| crystal | system | functional | remark | QCC C_Q for In-115 [MHz] |
|---|---|---|---|---|
| a-InGaZnO4 at a low density of 4.75 g/cm³ | In atom (bonded to 5 O at 2.08 to 2.44 Å), defect-free quenched configuration #5 | LAK on r²SCAN geometries | such values missed their lab check, which had only other elements; a learned potential made the glass | -330 |